optB88-vdW//r2SCAN+rVV10 run on bare tungsten(110), reaction [C2H6N]* + Hf(MeCp)2Me2 → Me* + [C2H6N]Hf(MeCp)2Me (Hf(MeCp)2Me2 = dimethylbis(methylcyclopentadienyl)hafnium) at a full inhibitor layer of bis(dimethylamino)dimethylsilane (bound by SiMe2(NMe2)2 → SiC4H12N* + C2H6N*; 1.3 per nm²), A = 1.48 nm² per cell (remark: not checked against measurements; from a constrained structure, not a true saddle) finished: transition-state energy (relative to the separated reactants) = 2.31 eV, activation barrier (from the adsorbed state) = 3.15 eV
optB88-vdW//r2SCAN+rVV10 run on HfO₂(1̄11) (monoclinic, hydroxylated, terminal OH 2.3/nm², bridging OH 2.3/nm²), reaction O-H* + HfCl4 → O-HfCl3* + HCl at a full inhibitor layer of aniline (bound by aniline + OH* → C6H6N* + H2O; 4.6 per nm²), less one molecule per cell,, A = 1.31 nm² per cell (remark: not checked against measurements) finished: transition-state energy (relative to the separated reactants) = 0.29 eV, activation barrier (from the adsorbed state) = 1.05 eV, shift of the transition-state energy by the inhibitor (inhibited less uninhibited surface, each at its best site) = 2.46 eV, reaction energy (from the separated reactants to the adsorbed products) = 0.23 eV, reaction energy (from the separated reactants to the separated products) = -0.32 eV
rev-vdW-DF2//r2SCAN+rVV10 run on bare copper(111), reaction Ru(dmpd)2 → C14H21Ru* + H* (by C-H scission; Ru(dmpd)2 = bis(2,4-dimethylpentadienyl)ruthenium) at a full inhibitor layer of aniline (bound by aniline → C6H6N* + ½ H2; 5.4 per nm²), less one molecule per cell,, A = 1.48 nm² per cell (remark: not checked against measurements) finished: transition-state energy (relative to the separated reactants) = 2.98 eV, activation barrier (from the adsorbed state) = 3.50 eV, shift of the transition-state energy by the inhibitor (inhibited less uninhibited surface, each at its best site) = 2.56 eV
optB88-vdW//r2SCAN+rVV10 run on bare ruthenium(0001), reaction AlH3(NMe3) → AlH2(NMe3)* + H* (AlH3(NMe3) = trihydrido(trimethylamine)aluminium) at a full inhibitor layer of butanethiol (bound by BuSH → C4H9S* + ½ H2; 5.7 per nm²), less one molecule per cell,, A = 1.57 nm² per cell (remark: not checked against measurements; from a constrained structure, not a true saddle; other bonds change too; the top may be a constrained point on the way into the layer) finished: transition-state energy (relative to the separated reactants) = -0.31 eV, shift of the transition-state energy by the inhibitor (inhibited less uninhibited surface, each at its best site) = 3.46 eV
rev-vdW-DF2//r2SCAN+rVV10 run on clean TiN(100) surface, reaction RuO4 → RuO3* + O* at a full inhibitor layer of 2,2,6,6-tetramethyl-3,5-heptanedione (enol) (bound by Hthd → C11H19O2* + ½ H2; 1.7 per nm²), less one molecule per cell,, A = 1.78 nm² per cell (remark: not checked against measurements; from a constrained structure, not a true saddle; its electronic state is in doubt; other bonds change too) finished: transition-state energy (relative to the separated reactants) = -6.11 eV, shift of the transition-state energy by the inhibitor (inhibited less uninhibited surface, each at its best site) = -0.49 eV
HSE06-D3(BJ)//r2SCAN+rVV10 run on amorphous SiO₂ surface with an OH density of 4.1 nm⁻², reaction O-H* + AlHMe2 → O-AlHMe* + CH4 (AlHMe2 = hydridodimethylaluminium) at a full inhibitor layer of (dimethylamino)trimethylsilane (bound by SiMe3(NMe2) + H* → SiC3H9* + C2H7N; 2.8 per nm²), less one molecule per cell,, A = 1.45 nm² per cell (remark: not checked against measurements; one patch of a glass that a learned potential made; the slab has a lower form) finished: transition-state energy (relative to the separated reactants) = -0.26 eV, activation barrier (from the adsorbed state) = 0.72 eV, shift of the transition-state energy by the inhibitor (inhibited less uninhibited surface, each at its best site) = 0.69 eV, reaction energy (from the separated reactants to the adsorbed products) = -2.57 eV, reaction energy (from the separated reactants to the separated products) = -2.36 eV
optB88-vdW//r2SCAN+rVV10 run on bare molybdenum(110), reaction [C6H12BO2]* + MoCl5 → Cl* + [C6H12BO2]MoCl4* at a full inhibitor layer of pinacolborane (bound by HBpin → BC6H12O2* + ½ H2; 2.6 per nm²), A = 1.54 nm² per cell (remark: not checked against measurements; the top is only an upper limit; the top may be a constrained point on the way into the layer) finished: transition-state energy (relative to the separated reactants) = -0.73 eV